Computed values

According to r²SCAN, a Sn_Hf-S_O pair in monoclinic HfO2 (remark: the host may rearrange around S_O–Sn_Hf(+6); S_O–Sn_Hf(+6) may not be converged; the host may rearrange around S_O(+6); S_O(+6) may not be converged; a level of S_O–Sn_Hf may be missing) has a complex binding energy (S_O^6+ + Sn_Hf^0 → (S_O–Sn_Hf)^6+, > 0 is attractive) of 0.25 eV.